crystal, functional, remark, acid dissociation exponent at 25 °C
ionization of the monoanion [TaF5(OH)]⁻ to the dianion [TaOF5]²⁻ and H⁺ in aqueous media, LC-ωPBE-D3(BJ)/SMD//B3LYP-D4 with no outer waters and a literature proton hydration energy, the same calculation in ωB97M-V/SMD missed its lab check; the method's mean absolute error on like measurements is 4.1 log units, 10.4
aqueous acid–base equilibrium [TeO(OH)2(H2O)2] ⇌ [TeO2(OH)(H2O)]⁻ + H⁺ + H2O, r2SCAN-D4/SMD//B3LYP-D4 with 12 explicit outer waters, the same calculation in ωB97M-V/SMD missed its lab check; the method's mean absolute error on like measurements is 2.6 log units, 4.1